First-principles data

With DFT-r2SCAN, we obtain for monoclinic NaCrP2O7 (space group P21) a largest spin moment on one atom of 2.870 μB.
Calculations on 15R-SiC (space group R3m) (biaxial ε∥ = -0.75%, (0001) plane) with BLYP yield a hole mass (harmonic mean over directions) of 0.754 m_e. In the lab, unstrained SiC (alpha, wurtzite, P63mc) shows a hole mass of 1 m_e (300 K).
Calculations on rock-salt MgSe (space group Fm-3m) (biaxial ε∥ = -1.2%, (111) plane) with DFT-PBEsol yield a volume of 20 Å³ per atom.
Calculations on wurtzite GaN (space group P63mc) with DFT-PBEsol yield a density of 6.112 g/cm³, a mean distance to the nearest neighbour of 1.946 Å, a lattice constant a of 3.183 Å, a lattice constant c of 5.186 Å and a mean distance from the Ga site to its 4 nearest neighbours of 1.948 Å. Measurements on it find a density of 6.15 g/cm³ (298 K) and a = 3.19, c = 5.18 Å (hexagonal).